Calculated properties

According to r2SCAN on HSE06 geometries, O$_{\mathrm{C}}$–P$_{\mathrm{Si}}$ in 4H-SiC (4H polytype, charge +2, spin 1/2, on the hexagonal site of C and the quasi-cubic site of Si, about Cs symmetry, nucleus: C with 1 P at 1.78 Å and 3 Si at 1.91 to 1.93 Å, 1.78 Å from the atom with the most spin, mean of 3 alike) (remark: in a test radical the isotropic part was over 25% off the all-electron value) has a carbon-13 contact hyperfine coupling of 12.4 MHz and a dipolar ¹³C hyperfine coupling constant T (A∥ = a$_{iso}$ + 2T) of 6.82 MHz.